First-principles data

## zero-bias junction of w-Zn0.67Mg0.33O(0001) with Al-terminated IrAl(001) on both sides, 8 cation planes thick, ordered alloy with zigzag chains of the rarer cation, CsCl-type IrAl strained to fit the film, single domain, planes counted from the interface that the polarization points away from
r²SCAN+rVV10 results
remark: not checked against measurements; the electrode is strained by up to 6.2%; an interface reacted
mean cation Bader charge q_Bader in cation plane 1: 1.28 e
mean cation Bader charge q_Bader in cation plane 2: 1.39 e
mean cation Bader charge q_Bader in cation plane 3: 1.40 e
mean cation Bader charge q_Bader in cation plane 4: 1.40 e
mean cation Bader charge q_Bader in cation plane 5: 1.40 e
mean cation Bader charge q_Bader in cation plane 6: 1.40 e

## Mo(110)/w-Al0.67Sc0.33N(0001)/Mo(110) capacitor in short circuit, 8 cation planes thick, ordered alloy with zigzag chains of the rarer cation, bcc Mo strained to fit the film, abrupt single-domain model, with Hf in place of all the outermost cations at its top interface, polarized away from the top interface, planes counted from the interface that the polarization points away from
r²SCAN+rVV10 results
remark: not checked against measurements
mean cation Bader charge q_Bader in cation plane 1: 1.81 e
mean cation Bader charge q_Bader in cation plane 2: 2.22 e
mean cation Bader charge q_Bader in cation plane 3: 2.23 e
mean cation Bader charge q_Bader in cation plane 4: 2.23 e
mean cation Bader charge q_Bader in cation plane 5: 2.23 e
mean cation Bader charge q_Bader in cation plane 6: 2.23 e

## Pd(110)/w-Al0.67Sc0.33N(0001)/Pd(110) capacitor in short circuit, single-domain ordered alloy film of 8 cation planes, less abundant cation in zigzag chains, atomically sharp contacts to fcc palladium strained to the film, first plane at the interface P points away from
r²SCAN+rVV10 results
remark: not checked against measurements; the electrode is strained by up to 5.6%; an electrode reconstructed
mean cation Bader charge q_Bader in cation plane 1: 2.22 e
mean cation Bader charge q_Bader in cation plane 2: 2.23 e
mean cation Bader charge q_Bader in cation plane 3: 2.22 e
mean cation Bader charge q_Bader in cation plane 4: 2.22 e
mean cation Bader charge q_Bader in cation plane 5: 2.23 e
mean cation Bader charge q_Bader in cation plane 6: 2.22 e

## short-circuited TiN(111)/Hf0.5Zr0.5O2(001)/TiN(111) capacitor with a polar Pca2_1 film and Ti-terminated electrodes, 8 cation planes thick, ordered alloy, rock-salt TiN strained to fit the film, abrupt single-domain model, polarization counted from cubic fluorite, with 1/2 O removed and 1/2 N added for each outermost cation at its top interface, polarized away from the top interface, planes counted from the interface that the polarization points away from
r²SCAN+rVV10 results
remark: not checked against measurements; the film became distorted at an interface
mean cation Bader charge q_Bader in cation plane 1: 2.28 e
mean cation Bader charge q_Bader in cation plane 2: 2.67 e
mean cation Bader charge q_Bader in cation plane 3: 2.67 e
mean cation Bader charge q_Bader in cation plane 4: 2.67 e
mean cation Bader charge q_Bader in cation plane 5: 2.67 e
mean cation Bader charge q_Bader in cation plane 6: 2.64 e

## zero-bias junction of w-Al0.67Sc0.33N(0001) with Rh-terminated RhAl(001) on both sides, 8 cation planes thick, ordered alloy with zigzag chains of the rarer cation, CsCl-type RhAl strained to fit the film, abrupt single-domain model, polarized from bottom to top, with one N moved from the film's outermost layer into the electrode at the top interface, one per 83 Å², neutral cell, planes counted from the interface that the polarization points away from
r²SCAN+rVV10 results
remark: not checked against measurements; the electrode is strained by up to 5.3%
mean cation Bader charge q_Bader in cation plane 1: 2.21 e
mean cation Bader charge q_Bader in cation plane 2: 2.22 e
mean cation Bader charge q_Bader in cation plane 3: 2.23 e
mean cation Bader charge q_Bader in cation plane 4: 2.23 e
mean cation Bader charge q_Bader in cation plane 5: 2.23 e
mean cation Bader charge q_Bader in cation plane 6: 2.22 e

## Pca2_1 Hf0.5Zr0.5O2(111) ferroelectric capacitor with Rh(111) electrodes under short-circuit boundary conditions, 6 cation planes thick, ordered alloy, fcc Rh strained to fit the film, abrupt single-domain model, polarization counted from cubic fluorite, with 1/2 O added for each outermost cation at its top interface, polarized toward the top interface, planes counted from the interface that the polarization points away from
r²SCAN+rVV10 results
remark: not checked against measurements
mean cation Bader charge q_Bader in cation plane 1: 2.60 e
mean cation Bader charge q_Bader in cation plane 2: 2.67 e
mean cation Bader charge q_Bader in cation plane 3: 2.67 e
mean cation Bader charge q_Bader in cation plane 4: 2.67 e
mean cation Bader charge q_Bader in cation plane 5: 2.67 e
mean cation Bader charge q_Bader in cation plane 6: 2.62 e